Computed values

Q: What does optB86b-vdW give for a 5-layer stack of WSe2 in AbA BcB CaC BcB AbA stacking (sites lettered from the bottom, anions in capitals) (remark: not checked against measurements; sensitive to the choice of valence shells)?
A: The interlayer binding energy (per interface) is 24.84 meV/Å².